1. (111) surface of cubic bixbyite In2O3, initially clean, following adsorption of 6.8 HF nm⁻², A = 1.78 nm² per surface cell: r2SCAN+rVV10 (remark: a rebuilt layer, which a real surface needn't reach) shift of the vacuum level from the unmodified surface (against the potential deep in the slab) 0.04 eV